First-principles data

At the r2SCAN level, F_i in rutile titanium dioxide (space group P42/mnm) shows a QTAIM charge of the F atom with the defect in the -1 charge state of -0.73 e.
According to LAK, interstitial F in a stack of amorphous SiO2 sandwiched between Mo(110) electrodes, with an excess of 1.8 O per nm² (depth in electrode 2.8 Å (from interface 1), sheet density 8.9×10¹³ cm⁻²) (remark: one site in one model) has a qB(F), the net Bader charge of -0.83 e.
According to r2SCAN+rVV10, F_Se in wurtzite cadmium selenide (space group P63mc) has a QTAIM charge of the F atom with the defect in the +1 charge state of -0.79 e.
At the r2SCAN level, F_i in α-gallium(III) oxide (remark: the guest may have taken a host atom's site) shows a QTAIM charge of the F atom with the defect in the +2 charge state of -0.80 e.